First-principles data

Q: What does r2SCAN+rVV10 give for Hg2GeTe4 (I-4)?
A: The E_above_hull is 0.0 meV per atom, the cohesive energy per atom is 2.35 eV per atom, the theoretical density is 7.17 g/cm^3 and the formation enthalpy with spin-orbit coupling is -0.137 eV per atom.

Task: estimate the r2SCAN+rVV10 result for rhombohedral PaIn2HgI6 (R3).
Answer: cell volume per atom 46.4 Å³ per atom

Q: What does DFT-r2SCAN give for SrIr2Al10 (Cmcm)?
A: The L* is 83, the a* value is -1, the yellowness (b*) is -1 and the chroma C* is 1.

Q: What does r2SCAN+rVV10 give for orthorhombic Y3GeTe2 (Immm)?
A: The absorption cross section per unit volume of a small sphere in water from 400 to 700 nm is 13 μm²/μm³ and the absorption cross section per unit volume of a small sphere in water from 700 to 1350 nm is 9.5 μm²/μm³.

Q: What does DFT-r2SCAN give for orthorhombic HgCa2AsP (Cmc21)?
A: The cell volume per atom is 24.6 Å³ per atom.

Q: What does r2SCAN shifted to the HSE06 gap give for Rb2NpF8 (I4/mmm)?
A: The photon energy at which the direct absorption coefficient reaches 1 μm⁻¹ is 4.90 eV, the theoretical offset of the absorption onset above the band gap is 1.64 eV, the photon energy at which the direct absorption coefficient reaches 10 μm⁻¹ is 4.96 eV, the direct contribution to the absorption coefficient at 589 nm is 0.00 per μm and the ideal solar cell efficiency η (thickness L = 0.5 μm, direct absorption) is 0.1 %.

Q: What does r2SCAN+rVV10 give for rhombohedral In4MgAgSe8 (R3m)?
A: The interband ε2 at 3 eV is 3.4 and the interband ε2 at 5 eV is 8.3.

Task: estimate the DFT-r2SCAN result for tetragonal Nb5Te4 (I4/m).
Answer: average imaginary part of the interband relative permittivity (800–2500 nm) 36